Calculated properties

Crystal, Space group, Case, Method, Remark, Defect formation energy [eV]
Rb2CaCdF6, Fm-3m, "neutral Ca interstitial, 40-atom cell, from the pure elements", DFT-r2SCAN, -, 3.8
MgPt2Ga, "P63/mmc, No. 194", "neutral platinum vacancy (V(Pt)), 32 atoms per supercell, pure elements as reference", OFR2, doubtful: it includes the strain energy of another functional's geometry, 1.3
HfIrAl5, P4/mmm, "neutral Hf-on-Ir antisite, 56-atom cell, from the pure elements", DFT-PBEsol, -, 4.7
Mg3RhAg, "Cmcm, No. 63", "neutral magnesium vacancy (V(Mg)) (next to 2 Ag, 9 Mg and 3 Rh), 30 atoms per supercell, pure elements as reference", PET-OMat-S (machine-learned potential), -, 1.6
La2Pd4GaAs3, "P-4m2, No. 115", "neutral gallium-on-lanthanum antisite (Ga(La)), 30 atoms per supercell, pure elements as reference", DFT-HSE06, doubtful: it includes the strain energy of another functional's geometry, 4.6
AgIn4SbSe8, "R3m, No. 160", "neutral antimony-on-indium antisite (Sb(In)) (4-fold site), 28 atoms per supercell, pure elements as reference", DFT-HSE06, doubtful: it includes the strain energy of another functional's geometry, 1.4
NbRhP, Pnma, "neutral P-on-Nb antisite, 24-atom cell, from the pure elements", MACE-MPA-0 (machine-learned potential), -, 2.5
KVS2O8, "R-3, No. 148", "neutral sulfur self-interstitial (S(i)), 36 atoms per supercell, pure elements as reference", DFT-r2SCAN, -, 3.5
ordered Cs0.5Li0.5I, "P4/nmm, No. 129", "neutral iodine self-interstitial (I(i)), 64 atoms per supercell, pure elements as reference", AM05, doubtful: it includes the strain energy of another functional's geometry, 0.8
RuPdGaAl, "Pmmm, No. 47", "neutral palladium vacancy (V(Pd)), 32 atoms per supercell, pure elements as reference", PET-OMAD-S (machine-learned potential), -, 1.6
Ta3Ti2C5, "R-3m, No. 166", "neutral carbon vacancy (V(C)) (next to 3 Ta and 3 Ti), 40 atoms per supercell, pure elements as reference", DFT-PBEsol, -, 0.8
Sc10Sn3Sb3, "P-62m, No. 189", "neutral tin vacancy (V(Sn)), 32 atoms per supercell, pure elements as reference", r2SCAN+SOC, doubtful: it includes the strain energy of another functional's geometry, 3.6
La2PdAs2, "P63/mmc, No. 194", "neutral lanthanum-on-palladium antisite (La(Pd)), 30 atoms per supercell, pure elements as reference", optB88-vdW, doubtful: it includes the strain energy of another functional's geometry, 2.7
CaCrF6, "R-3, No. 148", "neutral fluorine vacancy (V(F)), 32 atoms per supercell, pure elements as reference", DFT-r2SCAN, -, 3.0
hexagonal NdH3O3, -, "neutral neodymium vacancy (V(Nd)), 28 atoms per supercell, pure elements as reference", SevenNet-l3i5 (machine-learned potential), -, 13.0
PdAg8, "I4/mmm, No. 139", "neutral silver self-interstitial (Ag(i)), supercell of 27 atoms, under palladium-rich conditions", optB86b-vdW, doubtful: it includes the strain energy of another functional's geometry, 4.7
SnSiGe2, P3m1, "neutral Si-on-Ge antisite (site 4 of 4), 32-atom cell, from the pure elements", PET-OMat-S (machine-learned potential), -, 0.1
Ru2PtAg, "Cm, No. 8", "neutral ruthenium-on-platinum antisite (Ru(Pt)), 36 atoms per supercell, pure elements as reference", MS1, doubtful: it includes the strain energy of another functional's geometry, 0.6
Pd2SnTe3Se3, "Cm, No. 8", "neutral tellurium vacancy (V(Te)) (5-fold site), 27 atoms per supercell, pure elements as reference", DFT-r2SCAN, doubtful: it includes the strain energy of another functional's geometry, 0.3
Sc2AsSe, P4/mmm, "neutral As-on-Se antisite, 32-atom cell, from the pure elements", WC, doubtful: it includes the strain energy of another functional's geometry, 0.5
NbMoS2Se2, "P-6m2, No. 187", "neutral sulfur-on-molybdenum antisite (S(Mo)), 24 atoms per supercell, pure elements as reference", r2SCAN+D3(BJ), -, 4.8
Hf2Pd9Bi, "P4/mmm, No. 123", "neutral palladium vacancy (V(Pd)) (site 3 of 4), 24 atoms per supercell, pure elements as reference", vdW-DF2, doubtful: it includes the strain energy of another functional's geometry, 1.0
Ta2NbVN4, "Pmm2, No. 25", "neutral niobium-on-vanadium antisite (Nb(V)), 32 atoms per supercell, pure elements as reference", DFT (LDA), doubtful: it includes the strain energy of another functional's geometry, -0.4
Rb5AuO2Po, "P4/mmm, No. 123", "neutral oxygen vacancy (V(O)), 36 atoms per supercell, pure elements as reference", DFT-r2SCAN, -, 3.5